DFT results

monoclinic C10H16ClCuN4S2 in C2/c was studied in r2SCAN+rVV10, where its average QTAIM charge of N equals -1.32 e, its average QTAIM charge of H equals 0.09 e, its average QTAIM charge of Cu equals 0.51 e, its average QTAIM charge of C equals 0.43 e, its average QTAIM charge of S equals -0.13 e and its average QTAIM charge of Cl equals -0.72 e.
Within r2SCAN, cubic In8Mg15Ba6 in Fm-3m is found to have an average QTAIM charge of Ba of 1.06 e, an average QTAIM charge of Mg of 0.71 e and an average QTAIM charge of In of -2.07 e.
Rb4KF6 in R-3c was studied in r2SCAN, where its average QTAIM charge of Rb equals 0.90 e, its average QTAIM charge of K equals 0.86 e and its average QTAIM charge of F equals -0.74 e.
orthorhombic Ni3La2Si5 in Ibam was studied in r2SCAN, where its average QTAIM charge of La equals 1.46 e, its average QTAIM charge of Ni equals -0.64 e and its average QTAIM charge of Si equals -0.20 e.
Within r2SCAN, Sc2CoCuGa4 in Amm2 is found to have an average QTAIM charge of Sc of 1.54 e, an average QTAIM charge of Co of -0.85 e, an average QTAIM charge of Cu of -0.80 e and an average QTAIM charge of Ga of -0.36 e.
YMg4Ni in Pmma was studied in r2SCAN, where its average QTAIM charge of Y equals 1.29 e, its average QTAIM charge of Mg equals 0.81 e and its average QTAIM charge of Ni equals -4.30 e.
Fr2RbCuF6 in Fm-3m was studied in r2SCAN, where its average QTAIM charge of Fr equals 0.94 e, its average QTAIM charge of Rb equals 0.90 e, its average QTAIM charge of Cu equals 1.74 e and its average QTAIM charge of F equals -0.75 e.
Within r2SCAN+rVV10, tetragonal CdMgGeCl6 in P4_2nm is found to have an average QTAIM charge of Mg of 1.74 e, an average QTAIM charge of Cd of 1.25 e, an average QTAIM charge of Ge of 1.22 e and an average QTAIM charge of Cl of -0.70 e.
Zr5Ru6Zn in Immm was studied in r2SCAN, where its average QTAIM charge of Zr equals 1.56 e, its average QTAIM charge of Ru equals -1.32 e and its average QTAIM charge of Zn equals 0.14 e.
Within r2SCAN, orthorhombic Fe5Zr2B4 in Fmmm is found to have an average QTAIM charge of Zr of 1.67 e, an average QTAIM charge of Fe of -0.01 e and an average QTAIM charge of B of -0.82 e.
Within r2SCAN, cubic Ag6Mg2Ca3 in Im-3m is found to have an average QTAIM charge of Ca of 1.30 e, an average QTAIM charge of Mg of 1.18 e and an average QTAIM charge of Ag of -1.04 e.
Within r2SCAN, tetragonal Rh2CaGe2 in I4/mmm is found to have an average QTAIM charge of Ca of 1.43 e, an average QTAIM charge of Rh of -0.64 e and an average QTAIM charge of Ge of -0.08 e.
orthorhombic Al6Cu6Zr in Immm was studied in r2SCAN, where its average QTAIM charge of Zr equals 1.30 e, its average QTAIM charge of Cu equals -1.16 e and its average QTAIM charge of Al equals 0.94 e.
rhombohedral Bi3Y8AsTe4 in R-3m was studied in r2SCAN+rVV10, where its average QTAIM charge of Y equals 1.69 e, its average QTAIM charge of Bi equals -1.78 e, its average QTAIM charge of As equals -2.06 e and its average QTAIM charge of Te equals -1.52 e.
orthorhombic CH3CsN2O in P2_12_12_1 was studied in r2SCAN+rVV10, where its average QTAIM charge of Cs equals 0.88 e, its average QTAIM charge of C equals 1.85 e, its average QTAIM charge of O equals -1.33 e, its average QTAIM charge of N equals -1.34 e and its average QTAIM charge of H equals 0.42 e.
orthorhombic NiLa3N in Pnma was studied in r2SCAN, where its average QTAIM charge of La equals 1.19 e, its average QTAIM charge of Ni equals -1.77 e and its average QTAIM charge of N equals -1.81 e.
tetragonal Al2CuCr in P4/mmm was studied in r2SCAN, where its average QTAIM charge of Cr equals -0.24 e, its average QTAIM charge of Cu equals -1.44 e and its average QTAIM charge of Al equals 0.84 e.
Within r2SCAN+rVV10, orthorhombic NpIBr3 in Pmma is found to have an average QTAIM charge of Np of 2.06 e, an average QTAIM charge of I of -0.41 e and an average QTAIM charge of Br of -0.55 e.
Within r2SCAN, orthorhombic RaPbS2O8 in Pmc2_1 is found to have an average QTAIM charge of Ra of 1.75 e, an average QTAIM charge of Pb of 1.61 e, an average QTAIM charge of S of 4.05 e and an average QTAIM charge of O of -1.43 e.
Within r2SCAN, hexagonal Ga3Hf5 in P6_3/mcm is found to have an average QTAIM charge of Hf of 1.09 e and an average QTAIM charge of Ga of -1.81 e.
Within r2SCAN+rVV10, orthorhombic Zn2AgCl5 in Cmcm is found to have an average QTAIM charge of Ag of 0.59 e, an average QTAIM charge of Zn of 1.17 e and an average QTAIM charge of Cl of -0.59 e.
orthorhombic Ag3PdSr2 in Pmm2 was studied in r2SCAN, where its average QTAIM charge of Sr equals 1.40 e, its average QTAIM charge of Pd equals -0.96 e and its average QTAIM charge of Ag equals -0.62 e.
tetragonal Al4Mg8Ca in I4/mmm was studied in r2SCAN, where its average QTAIM charge of Ca equals 1.31 e, its average QTAIM charge of Mg equals 1.19 e and its average QTAIM charge of Al equals -2.53 e.
orthorhombic BiLa3S6 in Cmc2_1 was studied in r2SCAN+rVV10, where its average QTAIM charge of La equals 1.94 e, its average QTAIM charge of Bi equals 1.29 e and its average QTAIM charge of S equals -1.19 e.
Within r2SCAN, rhombohedral Al7Au3Pr in R-3c is found to have an average QTAIM charge of Pr of 1.51 e, an average QTAIM charge of Au of -3.49 e and an average QTAIM charge of Al of 1.28 e.
Within r2SCAN+rVV10, triclinic C13H10CdCl2N6 in P-1 is found to have an average QTAIM charge of Cd of 1.21 e, an average QTAIM charge of C of 0.48 e, an average QTAIM charge of N of -1.31 e, an average QTAIM charge of H of 0.18 e and an average QTAIM charge of Cl of -0.69 e.
Within r2SCAN+rVV10, monoclinic HgMgTe2 in C2/c is found to have an average QTAIM charge of Mg of 1.60 e, an average QTAIM charge of Hg of 0.20 e and an average QTAIM charge of Te of -0.90 e.
Within r2SCAN, SrRhPdGa2 in I-4m2 is found to have an average QTAIM charge of Sr of 1.40 e, an average QTAIM charge of Rh of -0.75 e, an average QTAIM charge of Pd of -0.71 e and an average QTAIM charge of Ga of 0.03 e.
monoclinic ThPb3Tl2Te6 in C2/m was studied in r2SCAN+rVV10, where its average QTAIM charge of Tl equals 0.43 e, its average QTAIM charge of Pb equals 0.79 e, its average QTAIM charge of Th equals 2.00 e and its average QTAIM charge of Te equals -0.87 e.
MoPt2Ag in P4/mmm was studied in r2SCAN, where its average QTAIM charge of Mo equals 1.01 e, its average QTAIM charge of Pt equals -0.58 e and its average QTAIM charge of Ag equals 0.15 e.
Within r2SCAN+rVV10, orthorhombic Mg2GeTe4 in Pnma is found to have an average QTAIM charge of Mg of 1.63 e, an average QTAIM charge of Ge of 0.48 e and an average QTAIM charge of Te of -0.94 e.
Within r2SCAN+U, monoclinic NiCa2PoO6 in P2_1/c is found to have an average QTAIM charge of Ca of 1.61 e, an average QTAIM charge of Ni of 1.39 e, an average QTAIM charge of Po of 2.93 e and an average QTAIM charge of O of -1.26 e.